Simulation summary

MgO (Fm-3m), N on O's site next to Na on Mg's site, charge +3, spin 1/2, about C1 symmetry, nucleus: Mg with 5 O at 1.87 to 2.47 Å and 1 N at 1.96 Å, 1.96 Å from the atom with the most spin | r²SCAN on HSE06 geometries | ²⁵Mg quadrupolar coupling constant C_Q 13.5 MHz | spin density integrated over the atom's Voronoi cell 0.021 electrons